DFT results

Crystal, Case, Method, Remark, ΔE_mix vs. isostructural 2D MoS2 and 2D WS2 [meV atom⁻¹]
Mo3WS8, sheet, GGA-PBE, doubtful: it includes the strain energy of another functional's geometry, -1.731
W3MoS8, 2D slab, GGA-PBEsol, doubtful: the cell and its end members may not have kept one structure, -1.608